Calculated properties

crystal	space group	case	theory	remark	maximum site-projected spin moment [Bohr magnetons]
W2MoVTe8	Pmm2	-	hybrid DFT (HSE06)	-	1.665
Cs2RbFeF6	Fm-3m	-	r2SCAN+rVV10	-	4.169
S5 Se1 Sn2 V1	Cm	atomically thin sheet, 1 layer thick	rVV10	-	0.944
Ba1 F6 V1	R-3m	(11-20) surface, slab thickness = 3.7 Å	r2SCAN+rVV10	-	0.833
Ba4 I5 P1	P-1	Te atom occupying an I lattice site (site 3 of 3), substitution level 1/15	optB86b-vdW	doubtful: differences from other cells or methods may come from unequal k-meshes, smearings or other settings	0.277
F12 Ni1 Ta2	P-1	atomically thin sheet, 2-layer slab	rVV10	-	1.719
Ba2RuFeO6	Fm-3m	-	DFT-PBEsol	not the ground state	3.494
As2 F12 Mn1	P-1	atomically thin sheet, 1 layer thick	rVV10	-	4.339
Rb3WO3F3	R3	H substituting for O, 1 in 9	hybrid DFT (HSE06)	doubtful: two programs disagree under PBEsol	0.409
CuHgO2	C2/m	-	hybrid DFT (HSE06)	-	0.726
Ba2 In1 O6 Ru1	Fm-3m	-	r2SCAN+D3(BJ)	not the ground state	1.759
Cu1 O4 S1	P-42c	(101) surface, slab thickness = 7.9 Å	DFT (r2SCAN)	-	0.632